Q: What does TASK give for a nitrogen dangling bond with two Ga neighbours and one Al neighbour plus an added F atom, near the interface of Si3N4 grown on the polar faces of Al0.25Ga0.75N (depth 1.1 Å in the Al0.25Ga0.75N, N-polar (000-1) face against Si3N4, interface 2) (remark: one site in one model; a metastable level in HSE06; a lower structure may be missing; a nearby site is lower; a lower state of another sort isn't counted; involves a charge at which the stack's own anions bond to each other; the carrier is trapped on other atoms nearby; the same calculation in HSE06 missed its lab check)?
A: The ε(+4/+3) − E_VBM, Al0.25Ga0.75N is 1.98 eV.

Task: estimate the HSE result for hydrogen interstitial close to the amorphous HfO2/amorphous Al2O3 interface (2.7 Å from interface 1 in a-HfO2, bonded to 1 O for q = +1 and to 2 Hf for q = -1) (remark: one site in one model; includes a wider rearrangement of the stack; its depth differs with its charge; this method missed its lab check).
Answer: ε(+1/-1) − E_VBM, a-HfO2 3.64 eV, E_CBM(a-HfO2) − ε(+1/-1) 1.92 eV, ε(+1/-1) − E_VBM, a-Al2O3 3.80 eV and E_CBM(a-Al2O3) − ε(+1/-1) 1.64 eV

Q: What does r²SCAN ΔSCF give for an In atom (with a share of the trapped electrons; neighbours O at 2.09, 2.21, 2.30 and 2.38 Å; nearest metal In at 3.06 Å; 1.84 Å from the defect) at an O vacancy with one H 2.8 Å away (charge -1; as H on metal; the missing O was bonded to 4 In; the metals nearest to the vacant site are In at 1.8 Å, In at 2.1 Å, In at 2.1 Å, In at 2.6 Å and In at 3.7 Å) in In2O3 in the amorphous state (remark: not checked against measurements; a learned potential made the glass; it may ionize in a larger cell; metals trap two of the electrons, and in HSE06 such forms are almost never as stable as charge +1; without the cell's charged background, about 0.2 eV higher per unit of positive charge)?
A: The In 3d XPS binding energy shift vs. the mean over In atoms in the defect-free film is -0.38 eV.

Q: What does r²SCAN ΔSCF on r²SCAN+rVV10 geometries give for a Cl atom (in Cl5Si2; bonded to Si; one of 4 alike) of reacted Si2Cl6 (split into Cl5Si2 (on Al) and Cl (on Al)) on clean Al(111) (adsorbed at an areal density of 0.91/nm²) (remark: not checked against measurements; other products may be lower; a charge-transfer final state, so the main line may lie higher)?
A: The Cl 2p3/2 binding energy shift relative to Cl bonded to Si in gas-phase Si2Cl6 (work function of the adsorbate-free surface added) is -2.46 eV and the electronic relaxation part of the work-function-corrected chlorine 2p3/2 XPS shift vs. Cl attached to Si in Si2Cl6 vapour (Φ of the adsorbate-free surface added) is -1.51 eV.

Task: estimate the ωB97M-V//ωB97X-D3(BJ) result for the reactant complex of the gas-phase protolysis WO2(CH3O)Cl + CH3OH → WO2(CH3O)2 + HCl (singlet) (remark: not checked against measurements).
Answer: 298 K enthalpy referenced to the isolated reactants -55.4 kJ mol⁻¹

Task: estimate the PBEsol ΔSCF on r²SCAN+rVV10 geometries result for a C atom (in C8H25HfN4; bonded to 3 H and N; C-N 1.44 Å; one of 6 alike) of reacted Hf(NMe2)4 (turned into C8H25HfN4 (with H from the slab, on O)) on β-Si3N4(0001) with 6.0 OH and 6.0 NH per nm² (coverage 0.67 per nm²) (remark: not checked against measurements; the surface is metastable, as it has a lower form; other products may be lower).
Answer: C 1s core-level shift (CLS) vs. C bonded to 3 H and N in gas-phase TDMAH, averaged over 8 such atoms -0.24 eV

Q: What does DD-PBE0 on HSE06 geometries give for Sr on Hf's site next to Y on Hf's site in HfZrO4 (space group Pc) (polar orthorhombic phase, Hf and Zr in alternate (001) planes, charge 0, spin 1/2, about C1 symmetry, nucleus: Hf with 7 O at 1.96 to 2.25 Å, 3.14 Å from the atom with the most spin) (remark: a lower, rearranged state exists)?
A: The N↑ − N↓ in the atom's Voronoi cell is -0.004 electrons.

Q: What does HISS give for fluorine incorporated in place of oxygen in an amorphous oxide of In, Ga and Zn in the atomic ratio 5:1:3 (average over sites) (remark: a learned potential made the glass; not checked against measurements; the sites that gave a value needn't be typical; some of the neutral vacancies are shallow in r2SCAN, and may ionise in a larger cell)?
A: The Fermi level, counted upwards from the conduction band minimum, at which the ion takes two electrons and parts into a neutral O vacancy and a distant ion (charge +1) is 0.63 eV.

Task: estimate the DD-PBE0 on HSE06 geometries result for Al on Hf's site next to N on O's site in HfO2 (space group Pca21) (charge +1, spin 1/2, on the O site with 3 Hf at a mean 2.10 Å, about C1 symmetry, nucleus: O with 3 Hf at 2.03 to 2.13 Å, 2.59 Å from the atom with the most spin) (remark: the electron may be partly the host's own).
Answer: isotropic hyperfine interaction with the oxygen-17 nucleus -9.60 MHz, uniaxial hyperfine constant b of the oxygen-17 nucleus (A∥ = a + 2b) -5.39 MHz, eQV_zz/h at the ¹⁷O nucleus 1.74 MHz and N↑ − N↓ in the atom's Voronoi cell 0.031 electrons

Q: What does HSE give for the (Be_Al + C_N) complex in wurtzite AlN (charge -1, spin 1/2, about C3v symmetry, nucleus: Al with 4 N at 1.88 to 1.90 Å, 4.32 Å from the atom with the most spin, mean of 6 alike) (remark: the isotropic part lacks core polarization)?
A: The isotropic ²⁷Al HFCC is 1.00 MHz and the ²⁷Al dipolar hyperfine coupling b (A∥ = a_iso + 2b) is 0.32 MHz.

Task: estimate the PBEsol ΔSCF on r²SCAN+rVV10 geometries result for a surface O atom (bonded to Ir, and to Al of the adsorbate; 0.9 Å above the adsorbate-free surface's top heavy atom) beside reacted AlH3(NMe3) (split into C3H11AlN (on Ir and O) and H (on Ir)) on Ir(111) surface with a 1/4 ML (2×2) oxygen overlayer in fcc hollow sites (adsorbed at an areal density of 0.98/nm²) (remark: its lab check passed, but had no case like this; other products may be lower).
Answer: binding energy of the O 1s photoemission line (zero at the Fermi level, calibrated using one measured line) 528.78 eV

Q: What does LAK on r²SCAN geometries give for a Ga atom (neighbours O at 1.88, 1.92 and 1.95 Å; H at 1.51 Å; nearest metal Ga at 3.05 Å; 1.51 Å from the defect) at an O vacancy holding one H (charge -1; as H on metal; the missing O was bonded to 2 In and 2 Ga; nearest metals In at 1.6 Å, In at 2.1 Å, Ga at 2.2 Å, Ga at 2.3 Å and Zn at 3.4 Å) in amorphous mixed oxide of indium, gallium and zinc in the atomic proportions 2:3:1 (remark: such values missed their lab check; a learned potential made the glass; metals trap two of the electrons, and in HSE06 such forms are almost never as stable as charge +1; the sign means little, as η is near 1)?
A: The ⁷¹Ga quadrupolar coupling constant C_Q is -36.1 MHz and the η (EFG) is 0.92.

Q: What does LAK on r²SCAN geometries give for a Zn atom (bonded to 4 O; 3.94 Å from the defect) at an O vacancy (charge 0; the missing O was bonded to 1 Ga and 3 Zn; nearest metals Zn at 1.4 Å, Zn at 1.8 Å, Zn at 1.9 Å, Ga at 3.0 Å and Zn at 3.4 Å) in amorphous Ga-Zn oxide (Ga:Zn = 1:5) (remark: such values missed their lab check; a learned potential made the glass; includes a lasting rearrangement of the glass)?
A: The C_Q (e²qQ/h) of ⁶⁷Zn is 18.8 MHz.

Q: What does r²SCAN give for ordered Mg-for-Mo substitution (1 per 16 Mo sites) in Mo (space group Im-3m, no. 229) (Mo15Mg (Pm-3m), neutral cell, [100] uniaxial tension with lateral and shear stresses relaxed)?
A: The strain energy at 13.6% tensile strain is 218.7 meV per atom, the strain energy at 15% tensile strain is 253.6 meV per atom and the strain energy at 17.5% tensile strain is 310.6 meV per atom.

Q: What does r²SCAN give for a Zn atom (bonded to 4 O; 3.00 Å from the defect) at interstitial H (charge -1; as H on metal; nearest metals Zn at 1.6 Å, Zn at 1.9 Å, Zn at 2.1 Å, Zn at 3.0 Å and Zn at 3.1 Å) in a-InZnO (In:Zn = 1:5) (remark: not checked against measurements; a learned potential made the glass; usually not the lowest form at this charge; without the cell's charged background, about 0.2 eV higher per unit of positive charge; with the core hole its sign may differ)?
A: The initial-state contribution to the Zn 1s binding energy shift from the average over Zn atoms in the defect-free film is -0.49 eV and the initial-state chemical shift of the Zn 1s XPS binding energy from the same atom's defect-free value is -0.28 eV.

Task: estimate the r²SCAN+rVV10//rev-vdW-DF2 result for the reaction HCOOH* → COOH* + H* on Ru(10-15) precovered with 1.8 (EtCp) per nm² (1.69 nm² cell) (remark: not checked against measurements; an adsorbed state may be short-lived).
Answer: reaction energy for separately adsorbed reactants and products -0.77 eV

Task: estimate the HSE06 on r²SCAN geometries result for In2O3 (Ia-3) with B on 6.25% of the In sites (1.9×10²¹ cm⁻³) (periodic array of neutral dopants, site beside 6 O, at the undoped r2SCAN lattice, site symmetry 1, no spin-orbit coupling) (remark: not checked against measurements; another form is close in energy, and other methods may prefer it).
Answer: v_doped/v_undoped (conduction band velocity, supercell folding corrected, at the filling level for one electron per dopant) 0.97, unfolded conduction-band spectral weight at the Fermi level expected for one electron per dopant 87 %, B-projected weight of the conduction band at the EF expected for one electron per dopant 0.6 % and pre-doping CB weight on the replaced atom at EF for 1 e⁻ per dopant 3.2 %

Q: What does RPBE//r²SCAN+rVV10 give for the reaction HF(g) → HF(surface, split or whole) on fluorinated rutile GeO2(110), with 5.6 terminal F and 5.6 bridging F per nm², after adsorbing 0.9 HF per nm² (1.07 nm² cell) (remark: not checked against measurements; sensitive to the slab's thickness)?
A: The cumulative average reaction energy up to this coverage, starting from zero is -0.02 eV.

Q: What does DD-r²SCAN give for the (C_i + C_i) complex in 4H-SiC (total magnetic moment 0 μB for q = +2 and 1 μB for q = +1)?
A: The generalised configuration coordinate offset ΔQ between the +2 and +1 charge states is 0.77 amu^½ Å and the largest atom displacement on changing charge state, +2/+1 is 0.10 Å.

Task: estimate the RPBE//r²SCAN+rVV10 result for the reaction N2H4(g) → NH2* + NH2* (dissociative adsorption; NH2 goes to the N atom and NH2 to the In atom) at two top atoms that face each other across a trough (bare In and bare N) on bare InN(10-10) surface (A = 1.61 nm² per surface cell) (remark: r2SCAN+rVV10 missed its lab check on barriers; a barrierless path may exist).
Answer: activation barrier from the adsorbed state 1.79 eV, ΔE‡ measured from the infinitely separated reactants 0.76 eV and energy barrier of the reverse step 1.96 eV

Task: estimate the rev-vdW-DF2 result for the reaction Al(CH3)2Cl* → Al(CH3)2* + Cl* on Al/Ni-terminated NiAl(110) precovered with 3.0 (EtCp) per nm² (1.64 nm² cell) (remark: getting through the layer probably has a higher barrier).
Answer: length of the breaking Al-Cl bond in the transition state 2.70 Å, magnitude of the imaginary frequency at the transition state in the rigid-slab approximation 65 cm^-1, total net Bader charge of the adsorbed species in the TS geometry -0.18 e and ZPE correction to Ea,fwd 0.00 eV

Task: estimate the DD-r²SCAN result for the point defect V_Zr in zircon (ZrSiO4) (total magnetic moment 1 μB for q = +1 and 0 μB for q = 0).
Answer: (+/0) charge transition level above the VBM 1.86 eV and (+/0) charge transition level below the CBM 5.82 eV

Task: estimate the HSE result for an As dangling bond (backed by two Ga and one As) with Se in place of the As near the interface of Al2O3 on As-terminated GaAs(001) (1.2 Å from interface 2 on the GaAs side, bottom As-terminated GaAs(001) surface in contact with Al2O3) (remark: one site in one model; this method missed its lab check).
Answer: isotropic 75As hyperfine splitting constant of the atom bearing the most spin density, in the -1 charge state 525.4 MHz

Task: estimate the PBE0-D3(BJ)//ωB97X-D3(BJ) result for the gas-phase insertion WH2Cp2 + SiHCl → WH(SiH2Cl)Cp2 (remark: the same calculation in ωB97M-V missed its lab check on activation energies).
Answer: enthalpy of activation at 298 K (singlet pathway, from separated reactants) -52.2 kJ mol⁻¹

Q: What does HISS give for O-deficient site (V_O) with added N close to the a-Al2O3/a-InGaZn4O7 interface (a-Al2O3 side of interface 1, d = 1.9 Å) (remark: one site in one model; the glass itself may hold the carrier; includes a wider rearrangement of the stack; the same calculation in HSE06 missed its lab check)?
A: The ε(+5/+4) − E_VBM, a-InGaZn4O7 is 0.79 eV.

Q: What does optB88-vdW//rev-vdW-DF2 give for the reaction Ni(CH2CHCH2)(Cp)* → Ni(CH2CHCH2)* + (Cp)* on Ni/Si-terminated NiSi(111) precovered with 2.6 N(CH3)2 per nm² (in-plane cell area 1.16 nm²) (remark: the same calculation in rev-vdW-DF2 missed its lab check on clean surfaces' barriers; the layer rearranges into a higher form than its reference, and a lower one may exist; the barrier may be too high, as the path starts above the reactants' lowest state)?
A: The activation energy from the adsorbed reactant is 0.80 eV.

Q: What does RPBE on rescaled r²SCAN geometries give for Br bound to the Al vacancy in Ni3Al (space group Pm-3m, no. 221) (Br neighboring 12 Ni, incl. Al vacancy formation, μ_Br from HBr with H2 as product, μ_Al from pure Al) (remark: not checked against measurements; run without spin, though r2SCAN would give the crystal moments)?
A: The solution energy E_sol excluding zero-point energy is 4.75 eV and the zero-point-corrected dissolution energy (zero-point term from r²SCAN) is 4.74 eV.

Q: What does RPBE//r²SCAN+rVV10 give for the etch step (*Si)SiF3 + *Ge-F → *Si-*Ge + SiF4(g), where the two that stay were already bonded before the step (SiF4 leaving, with a neighbour's F; once the site has reacted with 2 F2) on Si0.5Ge0.5(100)-(2×1), with one F on each dimer atom (at the Si that starts bonded to F at 1.56, F at 1.58, F at 1.60 and Si at 2.33 Å, whose 2.33 Å bond breaks, 1.22 nm² cell) (remark: r2SCAN+rVV10 missed its lab check on desorption; includes a rearrangement after desorption; may include the relief of strain in an etched pit; one random arrangement of the alloy)?
A: The energy required to desorb the volatile reaction product is -0.86 eV.

Q: What does DD-PBE0 on HSE06 geometries give for Mn on Ge's site in diamond-cubic Ge (space group Fd-3m) (at the measured lattice, charge -2, spin 5/2, about Td symmetry, nucleus: Ge with 4 Ge at 2.43 to 2.46 Å, 3.99 Å from the atom with the most spin, mean of 12 alike) (remark: the isotropic part lacks core polarization)?
A: The ⁷³Ge isotropic HF parameter a is -3.56 MHz and the uniaxial part (A∥ − A_iso)/2 of the Ge-73 hyperfine tensor is -0.14 MHz.

Q: What does HSE give for the (Be_Ga + Li_Ga) complex in β-Ga2O3 (space group C2/m, no. 12) (charge -2, spin 1/2, on the Ga site with 4 O at a mean 1.84 Å and the Ga site with 6 O at a mean 2.00 Å, about C1 symmetry, nucleus: O with 1 Be at 1.69 Å, 1 Ga at 1.88 Å and 1 Li at 2.26 Å, with the most spin)?
A: The integrated p spin density inside the atomic PAW sphere is 0.698 electrons.

Q: What does r²SCAN ΔSCF give for a hydroxyl's O at an O vacancy holding two H (charge +2) in a-InZnO (In:Zn = 2:1) (remark: a learned potential made the glass; some sites include a lasting rearrangement of the glass)?
A: The O 1s ΔBE spread (1σ over 8 sites) is 0.35 eV.

Task: estimate the r²SCAN on r²SCAN+rVV10 geometries result for 2H-MoS2 (P63/mmc) with Sb on 1% of the S sites (3.7×10²⁰ cm⁻³) (bulk layered crystal, periodic array of neutral dopants, at the undoped r2SCAN+rVV10 lattice, no spin-orbit coupling) (remark: not checked against measurements).
Answer: hole–dopant scattering potential (rms matrix element × cell volume) for states 0.46 Å⁻¹ apart and 0.31 eV from the band edge 63 eV Å³